Simulation summary

Task: estimate the r²SCAN+U result for RbCr2O4 [P2_1/m, monoclinic] (remark: the magnetic order is undecided).
Answer: net spin moment 0.7 μ_B/atom

Task: estimate the PBEsol result for NbMo2O6 [P4_2/mnm, tetragonal].
Answer: net spin moment 0.0 μ_B/atom

Task: estimate the r²SCAN result for Cs7Co2Cl6F5 [P4/mmm, tetragonal].
Answer: net spin moment 0.0 μ_B/atom

Task: estimate the r²SCAN+D3 result for NaOH (sodium hydroxide) [I4_1md, tetragonal].
Answer: net spin moment 0.0 μ_B/atom

Q: What does optB86b-vdW give for PtTeI8 [C2, monoclinic]?
A: The net spin moment is 0.0 μ_B/atom.

Task: estimate the r²SCAN+U+rVV10 result for CsFeO2 [Pna2_1, orthorhombic].
Answer: net spin moment 0.0 μ_B/atom

Q: What does r²SCAN+rVV10 give for AlSeCl [P21/c]?
A: The net spin moment is 0.0 μ_B/atom.

Q: What does PBE give for LaCoGe [P4/nmm, tetragonal]?
A: The net spin moment is 0.1 μ_B/atom.